Computed values

interstitial C near the interface of nitrided SiO2 on 4H-SiC(11-20), 0.9 Å into the 4H-SiC from interface 2, bonded to 1 O at charge +2, bonded to 1 N + 3 Si at charge -2 by HSE06 (remark: one site in one model; this method missed its lab check) -> transition level above valence band of amorphous SiO2 (0/-1) 5.44 eV, transition level below conduction band of amorphous SiO2 (0/-1) 2.04 eV